Computed values

Al segregated at the Σ9 (114)[11̄0] symmetric tilt grain boundary in fcc Cu, most stable site, solute coverage of 1 atom per 1.08 nm²
functional: DFT (r2SCAN)
distance from the Al solute to the nearest Cu atom: 2.55 Å
QTAIM charge of the Al solute: 1.46 e
Voronoi volume of the Al solute: 12.8 Å3